BiAuO<sub>3</sub> (Pbcm) by r2SCAN -> wavenumber of the most intense infrared band 545 cm-1, I<sub>IR</sub> of the strongest band 1068 km/mol, IR intensity summed over all modes 3779 km/mol, highest polar LO phonon frequency 660 cm-1
BiAlO3 (R3m) by r2SCAN -> wavenumber of the most intense infrared band 127 cm-1, I<sub>IR</sub> of the strongest band 1259 km/mol, IR intensity summed over all modes 5006 km/mol, highest polar LO phonon frequency 694 cm-1
ilmenite-type zinc metagermanate (R-3) by r2SCAN -> wavenumber of the most intense infrared band 484 cm-1, I<sub>IR</sub> of the strongest band 1429 km/mol, IR intensity summed over all modes 3428 km/mol, highest polar LO phonon frequency 709 cm-1
La2ZrS5 (Pnma) by r2SCAN -> wavenumber of the most intense infrared band 193 cm-1, I<sub>IR</sub> of the strongest band 726 km/mol, IR intensity summed over all modes 4784 km/mol, highest polar LO phonon frequency 342 cm-1
bavsiite (BaVSi<sub>2</sub>O<sub>7</sub>) by r²SCAN+U and HSE06 -> wavenumber of the most intense infrared band 930 cm-1, I<sub>IR</sub> of the strongest band 2119 km/mol, IR intensity summed over all modes 8734 km/mol, highest polar LO phonon frequency 1179 cm-1
Ba<sub>4</sub>B<sub>2</sub>ON<sub>4</sub> (Cmce) by r2SCAN -> wavenumber of the most intense infrared band 1705 cm-1, I<sub>IR</sub> of the strongest band 2080 km/mol, IR intensity summed over all modes 8739 km/mol, highest polar LO phonon frequency 1746 cm-1
CuCo4InSe8 (F-43m) by r2SCAN -> wavenumber of the most intense infrared band 247 cm-1, I<sub>IR</sub> of the strongest band 137 km/mol, IR intensity summed over all modes 401 km/mol, highest polar LO phonon frequency 294 cm-1
La<sub>2</sub>SiO<sub>4</sub>(CN<sub>2</sub>) (P2<sub>1</sub>/c) by r2SCAN -> wavenumber of the most intense infrared band 2042 cm-1, I<sub>IR</sub> of the strongest band 2471 km/mol, IR intensity summed over all modes 9496 km/mol, highest polar LO phonon frequency 2098 cm-1
Bi<sub>2</sub>W<sub>3</sub>O<sub>10</sub>(TeO<sub>3</sub>)<sub>2</sub> (C2/c) by r2SCAN -> wavenumber of the most intense infrared band 691 cm-1, I<sub>IR</sub> of the strongest band 2459 km/mol, IR intensity summed over all modes 33268 km/mol, highest polar LO phonon frequency 968 cm-1
quartz-type boron arsenate by r2SCAN -> wavenumber of the most intense infrared band 895 cm-1, I<sub>IR</sub> of the strongest band 2448 km/mol, IR intensity summed over all modes 5620 km/mol, highest polar LO phonon frequency 1130 cm-1
ammonium trifluoroberyllate (NH<sub>4</sub>BeF<sub>3</sub>) (P2<sub>1</sub>/c) by r²SCAN+rVV10 and r²SCAN -> wavenumber of the most intense infrared band 3244 cm-1, I<sub>IR</sub> of the strongest band 977 km/mol, IR intensity summed over all modes 5281 km/mol, highest polar LO phonon frequency 3519 cm-1
BiTiNbO<sub>6</sub> (P1) by r2SCAN -> wavenumber of the most intense infrared band 531 cm-1, I<sub>IR</sub> of the strongest band 1671 km/mol, IR intensity summed over all modes 15592 km/mol, highest polar LO phonon frequency 855 cm-1